Calculated properties

Formula, Space group, System, Functional, Remark, Isotropic ¹¹⁵In hyperfine coupling a [MHz], Axial ¹¹⁵In hyperfine coupling b (A∥ = a + 2b) [MHz]
bixbyite In2O3, -, "In-site Hf adjacent to In-site Zn, charge +1, spin 1/2, on the In site with 6 O at a mean 2.19 Å and the In site with 6 O at a mean 2.19 Å, about C1 symmetry, nucleus: In with 6 O at 2.12 to 2.34 Å, 4.77 Å from the atom with the most spin", hybrid DFT (HSE06), "a lower, rearranged state exists; the isotropic part lacks core polarization", -145, 2.68
zinc-blende InP, F-43m, "P-site Ga, charge -1, spin 1/2, about C1 symmetry, nucleus: In with 3 P at 2.55 to 2.58 Å and 1 Ga at 2.68 Å, 2.68 Å from the atom with the most spin", DD-PBE0 on HSE06 geometries, the isotropic part lacks core polarization, 887, 95.3